Computed values

Within DFT-PBEsol, Ta<sub>2</sub>MoPd (No. 123) is found to have a DOS near E<sub>F</sub> (about ±0.2 eV) of 0.813 states/eV per atom, an average band velocity magnitude at E<sub>F</sub> of 4.291 10⁵ m/s, an arithmetic mean of the Voigt and Reuss shear moduli of 75.59 GPa, a modulus of elasticity (Hill average) of 204.5 GPa, a second-order elastic constant C<sub>11</sub> of 345.3 GPa and a second-order elastic constant C<sub>12</sub> of 189.8 GPa. Within MACE-MPA-0 (machine-learned potential), LiCd<sub>2</sub>GaO<sub>4</sub> (No. 121) is found to have an arithmetic mean of the Voigt and Reuss shear moduli of 28.54 GPa, a modulus of elasticity (Hill average) of 76.34 GPa, a second-order elastic constant C<sub>11</sub> of 96.86 GPa, a second-order elastic constant C<sub>12</sub> of 59.82 GPa, a second-order elastic constant C<sub>13</sub> of 72.20 GPa and a second-order elastic constant C<sub>33</sub> of 108.3 GPa. Be<sub>2</sub>SnSiP<sub>4</sub> (No. 82) was studied in MACE-MPA-0 (machine-learned potential), where its bulk modulus B equals 77 GPa. Ga<sub>7</sub>P<sub>2</sub>As<sub>4</sub>Sb (No. 160) was studied in vdW-DF-cx, where its calculated band gap E<sub>g</sub> equals 0.00 eV. HfV<sub>2</sub>S<sub>4</sub>Se<sub>2</sub> (No. 164) was studied in rVV10+SOC, where its DOS near E<sub>F</sub> (about ±0.2 eV) equals 0.404 states/eV per atom, its largest on-site spin moment equals 1.146 μB and its largest magnitude of the atomic orbital moment μ<sub>L</sub> equals 0.014 μB. Hg<sub>4</sub>Si<sub>3</sub>GeSe<sub>4</sub> (No. 8) was studied in DFT-PBEsol, where its highest phonon frequency at q = 0 for the cell used in the calculation equals 291.6 cm⁻¹. NaCl-type GaTe (under biaxial strain of +2.25% in the (001) plane, other dimensions fixed) was studied in DFT-HSE06, where its DOS near E<sub>F</sub> (about ±0.2 eV) equals 0.419 states/eV per atom, its average band velocity magnitude at E<sub>F</sub> equals 10.67 10⁵ m/s, its strain energy E<sub>s</sub> equals 7.080 meV/atom and its average in-plane normal stress (+ tensile, − compressive) equals 1.863 GPa. Ga2AlNP2 (P3m1) (+3% biaxial strain in the (0001) plane) was studied in DFT-r2SCAN, where its a-axis lattice constant equals 3.762 angstrom, its lattice constant c equals 8.787 angstrom, its mass density equals 3.738 g cm⁻³, its ⟨d<sub>NN</sub>⟩ equals 2.162 angstrom, its distance from phosphorus to the closest atom in its first coordination shell equals 2.323 angstrom and its longest center-to-vertex distance in the P coordination polyhedron equals 2.342 angstrom. ordered Ba<sub>0.5</sub>Sr<sub>0.5</sub>As (No. 187) was studied in SevenNet-0 (machine-learned potential) (remark: without LO-TO splitting), where its highest phonon wavenumber at q = 0 (without LO–TO splitting) equals 191 cm⁻¹. Within DFT-HSE06, Hf<sub>2</sub>ZrTi<sub>3</sub>Nb<sub>3</sub>Ga<sub>3</sub> (No. 35) is found to have a ΔE<sub>f</sub> of -0.26 eV/atom. Within DFT-PBEsol, Ir<sub>2</sub>In<sub>3</sub> (No. 164) is found to have a bulk modulus B of 151 GPa. BSbO<sub>4</sub> (No. 216) was studied in DFT-PBEsol, where its electron band mass equals 0.50 m_e. Zr<sub>2</sub>MgAl (No. 47) was studied in DFT-r2SCAN, where its mass density equals 4.723 g cm⁻³, its ⟨d<sub>NN</sub>⟩ equals 3.025 angstrom, its a-axis lattice constant equals 3.100 angstrom, its unit cell dimension b equals 4.155 angstrom, its lattice constant c equals 6.379 angstrom and its Mg-site bond length averaged over the 12 nearest neighbours equals 3.103 angstrom. Within SCAN+rVV10, MnAg<sub>2</sub>AuS<sub>4</sub> (No. 121) (-0.5% (001) biaxial strain) is found to have a total magnetic moment per atom of 0.26 μB/atom. Within DFT-r2SCAN, Na<sub>5</sub>LiO<sub>6</sub> (No. 155) is found to have a mass density of 2.518 g cm⁻³, a ⟨d<sub>NN</sub>⟩ of 1.946 angstrom, an a-axis lattice constant of 6.260 angstrom, a lattice constant c of 12.70 angstrom, a mean interatomic distance between lithium and its 6 nearest neighbouring atoms of 2.454 angstrom and a mean interatomic distance between sodium and its 6 nearest neighbouring atoms of 2.333 angstrom. Within DFT-r2SCAN, Cu<sub>2</sub>Al (No. 139) is found to have a mass density of 6.929 g cm⁻³, a ⟨d<sub>NN</sub>⟩ of 2.522 angstrom, an a-axis lattice constant of 3.016 angstrom, a lattice constant c of 8.117 angstrom and a Cu-site bond length averaged over the 14 nearest neighbours of 2.691 angstrom.